Calculated properties

Within PBE, the monoclinic Ni₂GeSi(010) surface in P2₁/m (5.1-Å-thick slab) is found to have a surface energy per unit area of 1.53 J/m².
tetragonal Zr₃WO₈ in P4̄m2 was studied in r2SCAN+D3(BJ), where its calculated band-gap energy equals 0.00 eV.
Within HSE06, a (110) slab of orthorhombic tridymite (SiO₂) in C222₁ (13.2-Å-thick slab) is found to have an electron affinity of 4.41 eV. Experiment gives SiO2 (amorphous) an electron affinity of 0.9 eV (298 K).
Within PBEsol, the orthorhombic InAl₂P₂As(100) surface in Imm2 (6.0-Å-thick slab) is found to have an average nearest-neighbor distance of 2.395 angstrom, a slab thickness between the outermost nuclei of 4.717 angstrom and a shortest interatomic distance d_min of 2.330 angstrom.
monoclinic TiWAlSn₃ in Cc was studied in PBEsol, where its enthalpy of formation equals -0.06 eV/atom.
Within LDA, orthorhombic Sc₆InGaN₈ in Immm is found to have a compression modulus of 222 GPa.
Within PBEsol, a sulfur-on-nitrogen substitution (site 1 of 4) in alpha-Si₃N₄ (1 out of 16) is found to have a substitution energy of 5.52 eV.
Within vdW-DF-cx, the rhombohedral SrMgSeTe(112̄0) surface in R3m (8.7-Å-thick slab) is found to have an electron affinity of 2.92 eV.
the cubic BeCo(110) surface in Pm3̄m (11.0-Å-thick slab) was studied in MACE-MPA-0 (machine-learned potential), where its surface energy per unit area equals 2.70 J/m².
Within r2SCAN, rhombohedral BeZnSe₂ in R3m is found to have a unit cell dimension a of 3.833 angstrom and a unit-cell parameter c of 18.86 angstrom.
PbHgSe2 in R3m was studied in r2SCAN+D3(BJ), where its average electron effective mass equals 0.29 m₀.
Within WC, the orthorhombic IrGe(010) surface in Pnma (7.1-Å-thick slab) is found to have a N(E) within ~0.2 eV of EF of 0.514 states/eV per atom.
Within rSCAN, the Si(111) surface (12.5 Å film with H-terminated surfaces) is found to have an ionization potential of 4.98 eV.
Within PET-OMAD-S (machine-learned potential), orthorhombic TiMoWReS₈ in Pmm2 (remark: doubtful: it includes the strain energy of another functional's geometry) is found to have an enthalpy of formation of -0.86 eV/atom.
the trigonal In₃Al₃P₃Sb₂As(101̄0) surface in P31m (18.9-Å-thick slab) was studied in B3LYP, where its calculated band-gap energy equals 1.40 eV.
Within HSE06@PBE, monoclinic In₂GaAlP₄ in Cm is found to have a calculated band-gap energy of 2.05 eV. In the lab, Al0.25Ga0.25In0.5P (alloy, F-43m) shows a band gap of 2.25 eV (disordered alloy, at direct-indirect crossover composition).
the tetragonal MgCuAs(001) surface in P4/nmm (18.7-Å-thick slab) was studied in PBEsol, where its WF equals 3.23 eV.
Within r2SCAN, the (100) surface of Au9HgSn2 in C2 (13.2 Å film) is found to have a WF of 4.64 eV.
hexagonal HfNbN₂ in P6̄m2 was studied in PET-MAD-S 1.6 (machine-learned potential), where its compression modulus equals 238 GPa.
Within r2SCAN+D3(BJ), α-SnO in P4/nmm is found to have a unit cell dimension a of 3.800 angstrom, a unit-cell parameter c of 4.769 angstrom, a mass per unit volume of 6.497 g cm⁻³, an average nearest-neighbor distance of 2.221 angstrom and an average layer spacing d_avg of 4.769 angstrom. In experiments on SnO (P4/nmm), a = 3.802, c = 4.836 Å (tetragonal) and the density is 6.45 g/cm³ (tP4).
the monoclinic ZrTiO₄(001) surface in P2₁ (10.3-Å-thick slab) was studied in RPBE, where its electron affinity equals 1.28 eV.
Within rVV10, a phosphorus-on-sulfur substitution (site 1 of 4) in monoclinic NbWS₂Se₂ in Pm (P doping level: 25%) (remark: doubtful: the cells may differ in a second way, such as a distortion that only some of them made, so their differences needn't come from the stated change) is found to have a N(E) within ~0.4 eV of EF of 0.525 states/eV per atom.
Within Stillinger-Weber (force field), rhombohedral CdHgSSe in R3m is found to have a cell volume per atom of 26.4 Å3/atom.
The (11-20) surface of ThAl2 in P6/mmm (8.8 Å film) was studied in r2SCAN+rVV10, where its surface energy per unit area equals 1.71 J/m².
Zn substituting for Co in TaNbCo4 in F-43m (1 in 16) was studied in PBE, where its substitution energy equals 0.29 eV.
A carbon-on-nitrogen substitution (next to 2 In and 4 Sc) in tetragonal Sc₃InN₄ in I4/mmm (C doping level: 6.25%) was studied in r2SCAN, where its unit cell dimension a equals 4.545 angstrom, its unit-cell parameter c equals 9.197 angstrom, its ⟨d⟩ from the doped site to its 6 NNs equals 2.289 angstrom and its volumetric strain based on volume per atom equals 0.698 %.
Within PBE, trigonal K₃AgCr₂O₈ in P3̄m1 is found to have an enthalpy of formation of -1.81 eV/atom.
An aluminum-on-tin substitution (site 2 of 2) in triclinic SnSi₂Ge₃ in P1 (1 out of 4) was studied in PBEsol, where its substitution energy equals -0.02 eV.
Within SCAN, neutral interstitial boron in trigonal Nb₂CN in P3̄m1 (48-atom supercell) is found to have a N(E) within ~0.4 eV of EF of 0.339 states/eV per atom.
Within LDA, the rhombohedral AgCrSeTe(112̄0) surface in R3m (7.5-Å-thick slab) is found to have an average nearest-neighbor distance of 2.506 angstrom, a slab thickness between the outermost nuclei of 5.890 angstrom and a shortest interatomic distance d_min of 2.375 angstrom.
Neutral interstitial hydrogen in rhombohedral AsFe₂SbO₆ in R3m (30-atom host supercell, chemical potentials taken from the elemental phases) was studied in PBE, where its formation energy equals 1.31 eV.
Within LDA (VWN), trigonal Rb₂Hg₇ in P3̄m1 is found to have a calculated band-gap energy of 0.00 eV.